Simulation summary

DFT-r2SCAN gives an O vacancy with added NH near the interface of amorphous Al2O3 on β-Ga2O3(-201) (1.1 Å into the β-Ga2O3 from interface 1) (remark: one site in one model; the passivant doesn't stay bonded at the defect; includes a wider rearrangement of the stack; not checked against measurements) an E$_b$ (positive if bound) relative to an isolated NH radical at fixed charge +2 of 3.67 eV, an E$_b$ (positive if bound) relative to an isolated NH radical at fixed charge +1 of 4.33 eV and a binding energy (positive if bound) relative to a free NH radical (Fermi level at the VBM of β-Ga2O3) of 3.67 eV.